Simulation summary

At the transition-state theory on ωB97M-V//r2SCAN+rVV10 level, the reaction O-[C3H9Si]* + Ru(EtCp)(dmpd) → O-Ru(EtCp)* + [C3H9Si]dmpd (Ru(EtCp)(dmpd) = (2,4-dimethylpentadienyl)(ethylcyclopentadienyl)ruthenium) at a full inhibitor layer of (dimethylamino)trimethylsilane (bound by SiMe3(NMe2) + H* → SiC3H9* + C2H7N; 0.7 per nm²) on SiOCH, modeled as methylated amorphous SiO2 with 2.8 Si-CH3 and 1.4 OH per nm² (10 Pa gas pressure, 1.45 nm² cell) (remark: not checked against measurements; one patch of a glass that a learned potential made; the slab may have a lower form; with estimated vibrations) shows a log10(net TOF / s⁻¹) at 150 °C, without competing reactions of -31.6, a log10(net TOF / s⁻¹) at 250 °C, without competing reactions of -25.8 and a log10(net TOF / s⁻¹) at 350 °C, without competing reactions of -21.9.